HfMoSe₂Te₂, two-dimensional (2D) nanosheet by DFT (PBE) (remark: doubtful) → maximum spin magnetic moment on a single atom 0.276 μB